Relaxed structures from a DFT study of a C dangling bond (backed by three Si) near the interface of SiO2 on the polar faces of 4H-SiC (model 3)

They can include metastable forms and reference structures, such as a clean host or a free molecule. Learned potentials proposed many of the starting structures, and made any amorphous part.

A reaction's end (C91H9O62Si119, net moment 1 μB), relaxed in r2SCAN:
281
Lattice="11.0972 0 0 -0.4268 11.089 0 -0.2774 0.1456 26.3739" pbc="T T T"
C 4.12 4.499 0.597
C 3.27 7.485 0.57
C 0.033 0.059 0.733
C 8.026 0.79 0.663
C 5.025 1.531 0.689
C 1.956 2.187 0.745
C 10.125 3.015 0.718
C 7.131 3.767 0.665
C 1.151 5.22 0.728
C 6.31 6.713 0.749
C 5.501 9.65 0.665
C 9.29 5.968 0.777
C 8.5 8.986 0.812
C 2.412 10.416 0.829
C 0.33 8.177 0.953
Si 3.712 2.756 1.227
Si 9.765 1.267 1.263
Si 6.733 2.031 1.299
Si 0.722 3.499 1.325
Si 8.843 4.244 1.31
Si 5.847 4.985 1.294
Si 2.861 5.742 1.252
Si 8.026 7.207 1.335
Si 5.009 7.944 1.288
Si 4.185 10.891 1.272
Si -0.113 6.444 1.353
Si 2.042 8.666 1.364
Si 10.211 9.464 1.402
Si 7.165 10.187 1.361
Si 1.62 0.546 1.609
C 9.724 1.279 3.191
C 6.723 2.025 3.189
C 3.718 2.764 3.157
C 0.742 3.5 3.22
C 8.85 4.239 3.206
C 5.855 4.983 3.184
C 2.88 5.733 3.166
C -0.103 6.455 3.249
C 8.013 7.219 3.221
C 5.006 7.944 3.187
C 7.159 10.166 3.233
C 4.165 10.892 3.189
C 2.044 8.671 3.262
C 10.166 9.435 3.287
C 1.61 0.545 3.4
Si 6.296 0.302 3.841
Si 8.434 2.512 3.828
Si 5.433 3.259 3.811
Si 2.454 4.004 3.819
Si 7.573 5.478 3.829
Si 4.579 6.218 3.821
Si 6.72 8.434 3.84
Si 3.339 1.05 3.877
Si 0.306 1.794 3.897
Si 10.559 4.733 3.855
Si 1.607 6.946 3.862
Si 9.722 7.699 3.871
Si 3.745 9.173 3.857
Si 0.764 9.889 3.938
Si 8.87 10.66 3.87
C 6.297 0.297 5.735
C 8.433 2.514 5.728
C 5.439 3.258 5.712
C 2.459 4.002 5.725
C 10.568 4.739 5.75
C 7.575 5.477 5.726
C 4.583 6.218 5.721
C 6.719 8.429 5.735
C 3.326 1.047 5.764
C 0.317 1.788 5.778
C 1.608 6.952 5.757
C 9.717 7.696 5.763
C 3.739 9.175 5.753
C 0.758 9.902 5.812
C 8.863 10.651 5.762
Si 6.72 2.024 6.345
Si 5.863 4.986 6.343
Si 1.608 0.554 6.4
Si 9.709 1.287 6.38
Si 3.738 2.775 6.363
Si 0.755 3.514 6.38
Si 8.86 4.244 6.353
Si 2.884 5.722 6.369
Si -0.098 6.466 6.383
Si 8.005 7.202 6.363
Si 5.012 7.937 6.367
Si 2.039 8.671 6.405
Si 10.14 9.417 6.407
Si 7.152 10.15 6.367
Si 4.169 10.896 6.379
C 6.718 2.02 8.229
C 3.731 2.773 8.246
C 8.868 4.249 8.235
C 5.86 4.986 8.231
C 8.011 7.204 8.248
C 1.602 0.555 8.294
C 9.713 1.281 8.256
C 0.759 3.514 8.27
C 2.88 5.725 8.261
C -0.093 6.476 8.275
C 5.008 7.934 8.256
C 2.033 8.676 8.295
C 10.142 9.42 8.299
C 7.154 10.141 8.255
C 4.16 10.893 8.261
Si 7.153 3.754 8.834
Si 10.986 0.058 8.929
Si 8.005 0.783 8.861
Si 5.001 1.538 8.87
Si 2.038 2.284 8.916
Si 10.144 3.004 8.874
Si 4.151 4.49 8.885
Si 1.178 5.24 8.91
Si 9.296 5.98 8.879
Si 6.306 6.713 8.867
Si 3.304 7.439 8.92
Si 0.327 8.197 8.943
Si 8.44 8.916 8.919
Si 5.442 9.658 8.883
Si 2.455 10.403 8.915
C 7.999 0.771 10.735
C 7.158 3.755 10.698
C 6.314 6.716 10.746
C 10.979 0.066 10.841
C 4.991 1.536 10.755
C 2.041 2.29 10.826
C 10.145 2.994 10.754
C 4.142 4.491 10.779
C 1.172 5.243 10.811
C 9.314 5.984 10.765
C 3.295 7.434 10.83
C 8.451 8.906 10.834
C 5.439 9.651 10.768
C 2.451 10.408 10.81
C 0.332 8.211 10.865
Si 6.718 2.023 11.286
Si 8.876 4.248 11.312
Si 5.871 4.986 11.308
Si 1.603 0.561 11.44
Si 9.663 1.294 11.428
Si 0.736 3.517 11.413
Si 8.019 7.16 11.438
Si 5.02 7.921 11.391
Si 7.15 10.14 11.389
Si 4.168 10.893 11.392
Si 3.757 2.781 11.467
Si 2.868 5.703 11.473
Si -0.091 6.48 11.464
Si 2.046 8.699 11.492
Si 10.145 9.439 11.516
C 6.713 2.002 13.096
C 8.902 4.259 13.134
C 5.854 4.992 13.124
C 1.603 0.594 13.324
C 0.706 3.523 13.293
C 5.025 7.887 13.265
C 7.136 10.115 13.265
C 4.187 10.888 13.276
C 9.61 1.304 13.355
C 3.789 2.787 13.449
C 2.862 5.681 13.433
C -0.066 6.492 13.384
C 8.024 7.116 13.366
C 2.078 8.727 13.428
C 10.151 9.465 13.481
Si 6.319 0.339 13.776
Si 0.236 1.8 13.845
Si 6.736 8.358 13.848
Si 3.358 1.03 13.919
Si 8.28 2.659 13.863
Si 5.644 3.306 13.893
Si 10.51 4.764 13.888
Si 7.533 5.271 13.885
Si 4.629 6.145 13.861
Si 2.385 3.92 14.043
Si 1.648 7.001 14.032
Si 9.712 7.688 14.02
Si 3.851 9.166 13.966
Si 8.774 10.666 14.003
Si 0.804 9.998 14.07
C 7.161 3.735 15.113
O 6.44 0.559 15.393
O 3.421 0.851 15.543
O 0.09 1.87 15.459
O 10.206 4.828 15.519
O 4.848 5.947 15.473
H 9.699 7.654 15.503
O 6.698 8.257 15.475
O 4.219 9.148 15.6
O 8.452 10.682 15.638
O 2.048 3.642 15.678
O 1.773 7.2 15.669
O 1.013 10.247 15.717
H 7.166 3.729 16.198
Si 1.013 2.651 16.525
Si 5.541 8.748 16.499
Si 7.103 11.106 16.458
Si 2.399 0.171 16.596
Si 10.51 4.884 17.104
Si 4.703 6.045 17.069
Si 1.863 6.756 17.222
O 1.704 1.449 17.342
O 6.292 9.954 17.285
O 7.907 1.206 17.466
O 0.004 3.433 17.518
O 0.583 5.881 17.499
O 3.17 5.862 17.486
O 5.201 7.531 17.51
O 5.503 4.851 17.783
O 2.729 10.531 17.809
O 9.32 5.491 18.026
O 1.839 7.86 18.401
Si 7.604 1.676 18.961
O 7.033 3.185 19.008
Si 5.717 4.104 19.198
Si 9.641 6.264 19.446
O 10.526 7.642 19.43
Si 2.596 10.528 19.423
O 4.462 3.178 19.634
O 6.535 0.687 19.69
Si 0.931 8.21 19.711
O 9 1.629 19.781
O 1.177 9.821 19.843
O 3.857 9.623 19.91
O 8.196 6.669 20.021
O 3.073 0.935 20.058
O 5.971 5.236 20.319
O 10.438 5.162 20.346
O 5.921 7.895 20.48
Si 3.846 2.177 20.763
Si 6.778 6.558 20.774
Si 4.811 8.942 21.024
O 1.404 7.595 21.145
Si 6.286 0.611 21.303
Si 9.059 1.7 21.39
O 5.028 1.547 21.676
O 2.905 3.025 21.76
O 9.439 3.188 21.846
Si 10.365 4.507 21.822
O 5.6 10.167 21.754
O 10.117 0.646 21.988
O 7.606 1.258 21.984
O 3.864 8.109 22.023
O 2.852 5.67 22.058
Si 2.524 7.247 22.262
O 7.082 6.376 22.358
O 0.704 4.181 22.456
Si 2.31 4.251 22.62
O 9.631 5.589 22.752
O 8.753 9.624 23.254
Si 8.235 5.991 23.414
Si 9.502 11.054 23.435
O 2.067 7.558 23.817
O -0.12 11.061 24.092
O 2.712 4.201 24.204
O 8.605 7.261 24.315
H -0.024 8.291 24.398
Si 8.048 8.741 24.416
O 9.022 0.818 24.456
O 7.777 4.884 24.469
O 6.439 8.637 24.505
O 5.28 4.121 24.601
O 7.143 2.424 24.658
O 3.95 9.12 24.675
O 5.941 11.117 24.66
O 4.112 6.407 24.762
Si 3.182 7.725 25.033
Si 3.926 4.825 25.104
H -0.224 8.369 25.111
Si 7.588 0.987 25.184
Si 6.76 3.871 25.186
Si 5.374 9.685 25.182
Si 0.823 0.397 25.551
O 1.367 1.97 25.699
O 8.529 9.439 25.787
O 1.741 10.547 25.778
H 4.754 1.659 25.964
H 9.881 3.185 25.993
H 0.82 5.357 26.003
H 6.055 6.859 26.028
H 9.044 6.129 26.062

A reaction's end (C91H9O62Si119, net moment 1 μB), relaxed in r2SCAN:
281
Lattice="11.0972 0 0 -0.4268 11.089 0 -0.2774 0.1456 26.3739" pbc="T T T"
C 4.124 4.503 0.597
C 3.275 7.49 0.579
C 0.037 0.06 0.737
C 8.031 0.795 0.663
C 5.029 1.532 0.69
C 1.96 2.192 0.744
C 10.129 3.019 0.719
C 7.136 3.771 0.668
C 1.155 5.228 0.735
C 5.507 9.652 0.668
C 9.298 5.974 0.782
C 6.314 6.716 0.751
C 0.333 8.18 0.786
C 8.509 8.99 0.811
C 2.414 10.417 0.829
Si 3.716 2.759 1.227
Si 9.771 1.27 1.265
Si 6.737 2.034 1.3
Si 0.726 3.505 1.326
Si 8.849 4.249 1.311
Si 5.851 4.989 1.296
Si 2.866 5.745 1.256
Si 8.03 7.211 1.334
Si 5.013 7.947 1.291
Si 4.188 10.891 1.272
Si -0.104 6.463 1.359
Si 2.029 8.664 1.363
Si 10.229 9.453 1.397
Si 7.173 10.191 1.36
Si 1.625 0.55 1.61
C 9.73 1.282 3.191
C 6.728 2.027 3.19
C 3.723 2.767 3.156
C 0.747 3.504 3.22
C 8.855 4.242 3.206
C 5.86 4.986 3.186
C 2.885 5.736 3.169
C -0.097 6.465 3.243
C 8.017 7.222 3.22
C 5.01 7.947 3.189
C 7.165 10.169 3.232
C 4.169 10.894 3.189
C 2.04 8.671 3.252
C 10.177 9.432 3.275
C 1.615 0.549 3.4
Si 6.301 0.304 3.84
Si 8.44 2.515 3.828
Si 5.438 3.261 3.811
Si 2.459 4.006 3.82
Si 7.577 5.481 3.829
Si 4.584 6.221 3.823
Si 6.724 8.437 3.84
Si 3.344 1.053 3.877
Si 0.312 1.798 3.898
Si 10.566 4.742 3.853
Si 1.611 6.949 3.863
Si 9.727 7.702 3.871
Si 3.743 9.174 3.852
Si 0.768 9.891 3.937
Si 8.88 10.658 3.865
C 6.302 0.299 5.735
C 8.438 2.517 5.729
C 5.444 3.261 5.713
C 2.464 4.005 5.726
C 10.574 4.744 5.748
C 7.579 5.48 5.727
C 4.588 6.221 5.722
C 6.723 8.432 5.736
C 3.741 9.178 5.75
C 3.331 1.05 5.764
C 0.322 1.792 5.779
C 1.613 6.955 5.757
C 9.721 7.7 5.763
C 0.763 9.906 5.811
C 8.87 10.652 5.758
Si 6.725 2.027 6.345
Si 5.868 4.989 6.344
Si 1.613 0.558 6.4
Si 9.714 1.289 6.379
Si 3.743 2.778 6.364
Si 0.759 3.519 6.38
Si 8.865 4.248 6.352
Si 2.889 5.725 6.37
Si -0.094 6.469 6.384
Si 8.009 7.205 6.363
Si 5.016 7.94 6.366
Si 2.043 8.674 6.405
Si 10.145 9.42 6.407
Si 7.158 10.153 6.366
Si 4.173 10.899 6.378
C 6.723 2.023 8.229
C 3.736 2.776 8.247
C 8.873 4.252 8.235
C 5.865 4.989 8.232
C 8.016 7.207 8.248
C 1.607 0.558 8.294
C 9.718 1.284 8.256
C 0.764 3.518 8.27
C 2.885 5.728 8.262
C -0.088 6.479 8.276
C 5.012 7.937 8.256
C 2.038 8.679 8.295
C 10.147 9.424 8.299
C 7.159 10.145 8.255
C 4.165 10.896 8.261
Si 7.158 3.757 8.834
Si 10.991 0.062 8.929
Si 8.01 0.786 8.861
Si 5.006 1.541 8.87
Si 2.043 2.287 8.917
Si 10.148 3.008 8.874
Si 4.155 4.493 8.886
Si 1.183 5.243 8.911
Si 9.301 5.983 8.88
Si 6.31 6.716 8.867
Si 3.309 7.442 8.92
Si 0.331 8.2 8.944
Si 8.445 8.92 8.919
Si 5.447 9.661 8.883
Si 2.46 10.406 8.915
C 8.004 0.774 10.735
C 7.162 3.759 10.698
C 6.318 6.719 10.746
C -0.113 0.07 10.841
C 4.995 1.54 10.755
C 2.046 2.293 10.826
C 10.149 2.998 10.754
C 4.147 4.494 10.78
C 1.177 5.247 10.812
C 9.318 5.988 10.766
C 3.3 7.438 10.831
C 8.456 8.91 10.834
C 5.444 9.655 10.769
C 2.456 10.411 10.811
C 0.337 8.215 10.866
Si 6.723 2.026 11.286
Si 8.88 4.251 11.312
Si 5.875 4.99 11.309
Si 1.607 0.564 11.441
Si 9.668 1.297 11.428
Si 0.74 3.521 11.414
Si 8.024 7.164 11.438
Si 5.024 7.924 11.393
Si 7.155 10.143 11.389
Si 4.172 10.896 11.392
Si 3.762 2.784 11.468
Si 2.873 5.707 11.475
Si -0.086 6.484 11.465
Si 2.05 8.702 11.493
Si 10.15 9.443 11.517
C 6.717 2.006 13.096
C 8.906 4.263 13.135
C 5.858 4.995 13.126
C 1.608 0.597 13.325
C 0.71 3.527 13.295
C 5.029 7.891 13.267
C 7.141 10.119 13.265
C 4.191 10.892 13.277
C 9.614 1.308 13.355
C 2.866 5.686 13.437
C -0.061 6.496 13.386
C 8.029 7.119 13.367
C 2.082 8.731 13.43
C 3.793 2.79 13.45
C 10.156 9.469 13.482
Si 6.324 0.342 13.776
Si 0.241 1.804 13.846
Si 6.741 8.361 13.849
Si 3.362 1.033 13.92
Si 8.285 2.663 13.864
Si 5.649 3.309 13.894
Si 10.514 4.768 13.889
Si 7.537 5.274 13.886
Si 4.634 6.149 13.865
Si 2.39 3.924 14.045
Si 1.652 7.005 14.037
Si 9.717 7.692 14.021
Si 3.855 9.17 13.967
Si 8.779 10.67 14.003
Si 0.808 10.002 14.071
C 7.165 3.738 15.113
O 6.444 0.562 15.393
O 3.425 0.854 15.544
O 0.093 1.874 15.46
O 10.21 4.833 15.521
O 4.854 5.95 15.477
H 9.703 7.659 15.504
O 6.702 8.261 15.476
O 4.223 9.153 15.601
O 8.457 10.685 15.638
O 2.052 3.646 15.68
O 1.777 7.205 15.674
O 1.017 10.251 15.719
H 7.171 3.732 16.199
Si 1.016 2.655 16.526
Si 5.545 8.753 16.5
Si 7.108 11.109 16.457
Si 2.403 0.175 16.598
Si 10.513 4.888 17.106
Si 4.708 6.051 17.074
Si 1.866 6.76 17.228
O 1.708 1.453 17.343
O 6.296 9.958 17.286
O 7.912 1.209 17.466
O 0.006 3.436 17.52
O 0.586 5.883 17.503
O 3.174 5.868 17.49
O 5.204 7.539 17.512
O 5.512 4.864 17.794
O 2.732 10.536 17.812
O 9.322 5.496 18.028
O 1.839 7.86 18.413
Si 7.608 1.675 18.962
O 7.041 3.186 19.009
Si 5.727 4.107 19.204
Si 9.637 6.271 19.447
O 10.521 7.649 19.429
Si 2.594 10.534 19.426
O 4.47 3.178 19.63
O 6.538 0.687 19.691
Si 0.925 8.219 19.716
O 9.004 1.623 19.782
O 1.171 9.83 19.84
O 3.85 9.623 19.917
O 8.19 6.679 20.018
O 3.074 0.94 20.062
O 5.982 5.227 20.337
O 10.433 5.172 20.353
O 5.901 7.884 20.497
Si 3.853 2.182 20.763
Si 6.779 6.559 20.784
Si 4.798 8.941 21.035
O 1.384 7.614 21.16
Si 6.289 0.609 21.304
Si 9.061 1.701 21.389
O 5.034 1.549 21.676
O 2.921 3.042 21.759
O 9.428 3.194 21.84
Si 10.365 4.505 21.822
O 5.597 10.166 21.756
O 10.129 0.659 21.995
O 7.611 1.249 21.985
O 3.842 8.125 22.041
O 2.827 5.689 22.076
Si 2.5 7.265 22.282
O 0.704 4.163 22.45
O 7.1 6.389 22.367
Si 2.308 4.256 22.623
O 9.645 5.583 22.767
O 8.729 9.646 23.248
Si 8.251 6 23.423
Si 9.501 11.063 23.438
O 2.046 7.577 23.844
H -0.13 8.348 24.078
O -0.124 11.044 24.102
O 2.713 4.201 24.207
O 8.64 7.278 24.312
Si 8.052 8.749 24.416
O 9.031 0.836 24.46
O 7.778 4.904 24.483
O 6.446 8.629 24.515
O 5.284 4.133 24.601
O 7.144 2.433 24.657
O 3.957 9.122 24.68
O 5.957 11.114 24.659
O 4.102 6.412 24.758
Si 3.183 7.732 25.046
Si 3.926 4.829 25.105
Si 7.594 0.996 25.185
Si 6.763 3.88 25.189
Si 5.382 9.685 25.186
Si 0.823 0.402 25.555
O 1.367 1.975 25.697
O 8.54 9.445 25.784
O 1.745 10.554 25.778
H 4.758 1.661 25.964
H 9.886 3.188 25.994
H 0.823 5.368 26.009
H 6.056 6.86 26.029
H 9.056 6.135 26.067
H 0.048 8.338 26.059

A reaction's end (C91H9O62Si119, net moment 1 μB), relaxed in HSE06:
281
Lattice="11.0972 0 0 -0.4268 11.089 0 -0.2774 0.1456 26.3739" pbc="T T T"
C 4.112 4.495 0.616
C 3.269 7.482 0.587
C 8.025 0.789 0.684
C 5.022 1.529 0.713
C 10.122 3.015 0.741
C 7.126 3.766 0.686
C 5.498 9.648 0.69
C 0.03 0.059 0.756
C 1.95 2.184 0.761
C 1.147 5.218 0.751
C 9.284 5.968 0.796
C 6.306 6.712 0.772
C 8.501 8.981 0.826
C 2.406 10.417 0.839
C 0.328 8.175 0.976
Si 9.763 1.268 1.287
Si 6.73 2.029 1.32
Si 3.706 2.753 1.25
Si 8.839 4.243 1.33
Si 5.84 4.983 1.312
Si 2.857 5.742 1.272
Si 5.005 7.942 1.309
Si 4.18 10.889 1.293
Si 0.72 3.497 1.35
Si -0.117 6.44 1.376
Si 8.022 7.206 1.36
Si 2.042 8.666 1.381
Si 10.208 9.463 1.424
Si 7.165 10.184 1.378
Si 1.618 0.545 1.631
C 9.722 1.278 3.209
C 6.721 2.023 3.207
C 3.715 2.762 3.174
C 0.74 3.498 3.24
C 8.847 4.238 3.223
C 5.852 4.981 3.201
C 2.878 5.732 3.182
C 8.011 7.217 3.241
C 5.003 7.942 3.205
C 7.158 10.164 3.249
C 4.162 10.89 3.206
C -0.106 6.454 3.267
C 2.043 8.67 3.276
C 10.165 9.434 3.304
C 1.608 0.544 3.42
Si 8.432 2.511 3.843
Si 5.43 3.257 3.825
Si 2.452 4.003 3.834
Si 7.569 5.476 3.843
Si 4.577 6.217 3.836
Si 6.294 0.3 3.853
Si 3.338 1.049 3.892
Si 0.305 1.793 3.913
Si 10.557 4.732 3.87
Si 1.605 6.946 3.875
Si 9.72 7.698 3.886
Si 6.717 8.433 3.854
Si 3.743 9.172 3.872
Si 8.868 10.658 3.885
Si 0.763 9.887 3.952
C 6.296 0.295 5.744
C 8.432 2.513 5.739
C 5.438 3.256 5.722
C 2.458 4.001 5.735
C 7.573 5.476 5.737
C 4.582 6.217 5.731
C 6.717 8.428 5.746
C 3.325 1.046 5.776
C 0.316 1.788 5.79
C 10.568 4.738 5.761
C 1.608 6.952 5.766
C 9.716 7.696 5.774
C 3.738 9.175 5.763
C 0.758 9.901 5.823
C 8.863 10.65 5.773
Si 1.607 0.553 6.408
Si 9.709 1.286 6.388
Si 6.719 2.023 6.351
Si 3.737 2.775 6.371
Si 0.754 3.514 6.388
Si 8.859 4.243 6.36
Si 5.861 4.984 6.35
Si 2.884 5.722 6.377
Si -0.099 6.465 6.39
Si 8.004 7.201 6.369
Si 5.011 7.936 6.374
Si 2.038 8.669 6.413
Si 10.139 9.416 6.415
Si 7.151 10.149 6.374
Si 4.168 10.895 6.387
C 6.718 2.018 8.232
C 8.869 4.248 8.239
C 5.86 4.985 8.235
C 1.603 0.554 8.299
C 9.714 1.28 8.26
C 3.731 2.773 8.25
C 0.76 3.514 8.275
C 2.88 5.724 8.265
C -0.092 6.476 8.278
C 8.011 7.203 8.251
C 5.007 7.933 8.26
C 2.033 8.675 8.3
C 10.143 9.42 8.304
C 7.154 10.14 8.259
C 4.16 10.892 8.266
Si 7.154 3.753 8.832
Si 10.987 0.058 8.931
Si 8.006 0.782 8.861
Si 5.001 1.537 8.871
Si 2.039 2.283 8.919
Si 10.144 3.003 8.874
Si 4.15 4.489 8.886
Si 1.178 5.24 8.912
Si 9.297 5.98 8.879
Si 6.306 6.712 8.866
Si 3.304 7.438 8.922
Si 0.327 8.196 8.946
Si 8.441 8.915 8.92
Si 5.442 9.657 8.884
Si 2.455 10.402 8.917
C 8 0.769 10.73
C 10.146 2.993 10.75
C 7.159 3.755 10.693
C 6.316 6.716 10.74
C 10.98 0.067 10.839
C 4.991 1.536 10.752
C 2.043 2.29 10.825
C 4.142 4.49 10.776
C 1.173 5.243 10.808
C 9.316 5.984 10.761
C 3.296 7.434 10.829
C 8.453 8.905 10.831
C 5.44 9.65 10.766
C 2.453 10.408 10.809
C 0.334 8.212 10.863
Si 6.719 2.022 11.274
Si 8.878 4.248 11.302
Si 5.872 4.986 11.296
Si 1.604 0.562 11.435
Si 9.663 1.294 11.423
Si 0.736 3.518 11.406
Si 8.021 7.158 11.431
Si 5.021 7.919 11.384
Si 7.152 10.139 11.381
Si 4.169 10.893 11.387
Si 3.759 2.781 11.465
Si 2.869 5.703 11.47
Si -0.089 6.48 11.459
Si 2.048 8.699 11.489
Si 10.147 9.439 11.512
C 6.714 2 13.082
C 8.907 4.26 13.122
C 5.855 4.992 13.109
C 1.605 0.596 13.316
C 9.607 1.307 13.347
C 0.707 3.525 13.284
C 5.027 7.885 13.255
C 7.139 10.113 13.254
C 4.19 10.888 13.27
C 3.795 2.788 13.442
C 2.862 5.681 13.426
C -0.063 6.494 13.376
C 8.027 7.109 13.353
C 2.082 8.729 13.422
C 10.154 9.466 13.47
Si 6.325 0.337 13.764
Si 0.237 1.803 13.833
Si 8.28 2.661 13.845
Si 4.631 6.143 13.85
Si 6.74 8.354 13.831
Si 3.36 1.03 13.911
Si 5.649 3.306 13.874
Si 10.512 4.767 13.88
Si 7.534 5.268 13.865
Si 2.387 3.919 14.03
Si 1.649 7.003 14.026
Si 9.713 7.689 14.004
Si 3.857 9.165 13.955
Si 8.776 10.666 13.989
Si 0.807 10.001 14.06
C 7.161 3.735 15.087
O 6.455 0.56 15.379
O 0.088 1.877 15.443
O 3.42 0.848 15.532
O 10.207 4.84 15.51
O 4.854 5.937 15.458
H 9.694 7.659 15.486
O 6.711 8.25 15.454
O 4.235 9.141 15.584
O 8.459 10.678 15.622
O 2.049 3.641 15.661
O 1.77 7.205 15.661
O 1.012 10.254 15.704
H 7.164 3.73 16.171
Si 7.113 11.099 16.441
Si 1.012 2.656 16.506
Si 5.557 8.738 16.477
Si 2.394 0.177 16.585
Si 10.518 4.893 17.094
Si 4.711 6.041 17.052
Si 1.867 6.765 17.214
O 1.701 1.457 17.322
O 6.304 9.944 17.261
O 7.916 1.19 17.457
O 0.007 3.44 17.499
O 0.593 5.882 17.489
O 3.177 5.88 17.471
O 5.222 7.522 17.486
O 5.496 4.842 17.77
O 2.715 10.542 17.805
O 9.337 5.5 18.025
O 1.837 7.86 18.401
Si 7.61 1.664 18.948
O 7.036 3.172 18.983
Si 5.727 4.097 19.182
Si 9.643 6.276 19.444
O 10.534 7.646 19.433
Si 2.593 10.536 19.418
O 4.473 3.179 19.633
O 6.538 0.685 19.677
Si 0.938 8.214 19.712
O 9.002 1.607 19.772
O 1.179 9.823 19.841
O 3.853 9.631 19.905
O 8.196 6.696 20
O 3.071 0.942 20.053
O 5.998 5.23 20.295
O 10.418 5.179 20.363
O 5.908 7.884 20.477
Si 3.85 2.18 20.757
Si 6.785 6.559 20.758
Si 4.808 8.944 21.013
O 1.41 7.606 21.148
Si 6.289 0.61 21.287
Si 9.064 1.681 21.379
O 5.029 1.539 21.663
O 5.608 10.166 21.732
O 2.921 3.037 21.757
O 9.465 3.164 21.821
Si 10.366 4.495 21.823
O 10.107 0.626 22
O 7.605 1.259 21.967
O 3.861 8.124 22.019
O 2.851 5.681 22.065
O 7.098 6.365 22.336
Si 2.528 7.257 22.267
O 0.713 4.181 22.44
Si 2.315 4.258 22.617
O 9.621 5.537 22.785
O 8.77 9.617 23.284
Si 8.225 5.979 23.416
Si 9.501 11.053 23.455
O 2.083 7.563 23.824
O -0.125 11.084 24.116
O 2.708 4.204 24.203
O 8.605 7.253 24.303
H 0.002 8.271 24.413
Si 8.06 8.733 24.437
O 9.008 0.804 24.472
O 7.73 4.902 24.483
O 6.453 8.649 24.535
O 5.26 4.09 24.631
O 7.154 2.428 24.68
O 3.964 9.107 24.698
O 5.933 11.121 24.692
O 4.109 6.394 24.784
Si 3.19 7.717 25.047
Si 3.914 4.813 25.12
H -0.213 8.357 25.121
Si 7.583 0.988 25.206
Si 6.746 3.868 25.207
Si 5.379 9.684 25.209
Si 0.82 0.405 25.576
O 1.363 1.974 25.736
O 8.544 9.405 25.817
O 1.738 10.562 25.806
H 4.75 1.657 25.989
H 9.88 3.183 26.018
H 0.815 5.353 26.028
H 9.034 6.133 26.081
H 6.051 6.86 26.052
